| formula | symmetry | case | method | remark | result |
|---|---|---|---|---|---|
| TaNbN2 | P-6 | - | LAK | - | density of states N(E) averaged over approximately EF ± 0.4 eV 0.093 states/eV per atom |
| Ca2OsO4 | Cmce | - | optB88-vdW | - | density of states N(E) averaged over approximately EF ± 0.4 eV 0.444 states/eV per atom; spin polarization around the Fermi energy -10.83 %; maximum site-projected spin moment 0.621 μ_B |
| trigonal Pt3Ti2SSe9 | P3m1 | - | optB88-vdW | doubtful | density of states N(E) averaged over approximately EF ± 0.4 eV 0.312 states/eV per atom |
| tetragonal Mo5Ge3 (molybdenum germanide) | I4/mcm | +1.6% biaxial strain parallel to (001) | PBEsol | - | density of states N(E) averaged over approximately EF ± 0.4 eV 0.678 states/eV per atom |
| trigonal VSnS4 (vanadium tin sulfide) | P3m1 | AFM stacking of FM (10-10) layers | PBE+D3(BJ) | - | density of states N(E) averaged over approximately EF ± 0.4 eV 0.472 states/eV per atom; maximum site-projected spin moment 0.877 μ_B; energy relative to the solution obtained from ferromagnetic initial spins 74.36 meV per V atom |
| monoclinic Ag-Cu-Sn compound AgCu5Sn2 | Pm | +3% biaxial strain parallel to (100) | LDA | - | density of states N(E) averaged over approximately EF ± 0.4 eV 0.264 states/eV per atom |
| orthorhombic Mo3ReS8 (molybdenum rhenium sulfide) | Pmm2 | -0.8% biaxial strain parallel to (010) | rev-vdW-DF2 | - | density of states N(E) averaged over approximately EF ± 0.4 eV 0.246 states/eV per atom; strain energy per atom 1.736 meV/atom; half-trace of the in-plane stress tensor (compression negative) -1.851 GPa |
| BiSbTe4 | C2/m | - | r²SCAN | - | density of states N(E) averaged over approximately EF ± 0.4 eV 0.571 states/eV per atom |
| trigonal PbSi5C5Sn | P3m1 | fixed GeSi5C5Sn cell | PBE | - | density of states N(E) averaged over approximately EF ± 0.4 eV 0.174 states/eV per atom |
| cubic CuNi4FeS8 (copper nickel iron sulfide) | F-43m | - | LDA | - | density of states N(E) averaged over approximately EF ± 0.4 eV 0.578 states/eV per atom |
| NaAgO | P-43m | - | PBE | - | density of states N(E) averaged over approximately EF ± 0.4 eV 0.121 states/eV per atom |
| Au2CuSn3 | Cm | -1% biaxial strain in the (010) plane | r²SCAN | doubtful | density of states N(E) averaged over approximately EF ± 0.4 eV 0.354 states/eV per atom |
| hexagonal NbMo3N4 (niobium molybdenum nitride) | P-6m2 | - | r²SCAN | doubtful: the average over energy may be far from the value at the Fermi level itself, and can even change the other way | density of states N(E) averaged over approximately EF ± 0.4 eV 0.441 states/eV per atom |
| trigonal V2Nb4C3N3 | P3m1 | +1% biaxial strain parallel to (11-20) | r²SCAN+rVV10+SOC | - | density of states N(E) averaged over approximately EF ± 0.4 eV 0.500 states/eV per atom |
| Al4HfZrC5 | R3m | - | r²SCAN | - | density of states N(E) averaged over approximately EF ± 0.4 eV 0.145 states/eV per atom |
| orthorhombic Ag-Cu-Au-Sn compound AgCuAu2Sn2 | Cmcm | (001) biaxial strain, ε∥ = +2.4%, ε⊥ = 0 | PBEsol | - | density of states N(E) averaged over approximately EF ± 0.4 eV 0.347 states/eV per atom; half-trace of the in-plane stress tensor (compression negative) 4.940 GPa |
| orthorhombic Nb4Zn3Al6Si3 (niobium zinc aluminum silicide) | Pmm2 | +2% biaxial strain parallel to (010) | PBE | - | density of states N(E) averaged over approximately EF ± 0.4 eV 0.286 states/eV per atom |
| hexagonal TaVN2 (tantalum vanadium nitride) | P-6 | - | LAK | doubtful | density of states N(E) averaged over approximately EF ± 0.4 eV 0.214 states/eV per atom |
| trigonal Nb3WS7Se | P3m1 | +1% biaxial strain parallel to (0001) | LDA | doubtful | density of states N(E) averaged over approximately EF ± 0.4 eV 0.538 states/eV per atom |
| tetragonal CaRuO3 (calcium ruthenium trioxide) | I4/mcm | - | r²SCAN | - | density of states N(E) averaged over approximately EF ± 0.4 eV 0.323 states/eV per atom; spin polarization around the Fermi energy -87.95 %; maximum site-projected spin moment 1.438 μ_B |
| trigonal Si2CGe | P3m1 | +0.5% biaxial strain parallel to (0001) | PBEsol | - | density of states N(E) averaged over approximately EF ± 0.4 eV 0.186 states/eV per atom; strain energy per atom 0.402 meV/atom; half-trace of the in-plane stress tensor (compression negative) 1.082 GPa |
| tetragonal Fe-Pt-Ni compound Fe2PtNi9 | P4/mmm | (001) biaxial strain, ε∥ = +3%, ε⊥ = 0 | PBEsol | - | density of states N(E) averaged over approximately EF ± 0.4 eV 1.081 states/eV per atom; spin polarization around the Fermi energy -56.74 %; maximum site-projected spin moment 2.910 μ_B; strain energy per atom 27.06 meV/atom; half-trace of the in-plane stress tensor (compression negative) 12.77 GPa |
| orthorhombic SnSi11 (tin silicide) | C222 | +1.5% biaxial strain parallel to (001) | r²SCAN | - | density of states N(E) averaged over approximately EF ± 0.4 eV 0.342 states/eV per atom; half-trace of the in-plane stress tensor (compression negative) 2.881 GPa |
| trigonal ordered VSe1.5Te0.5 | P3m1 | fixed Ta2Se3Te cell | PBE+D3(BJ) | - | density of states N(E) averaged over approximately EF ± 0.4 eV 0.610 states/eV per atom; spin polarization around the Fermi energy 16.35 %; maximum site-projected spin moment 1.118 μ_B |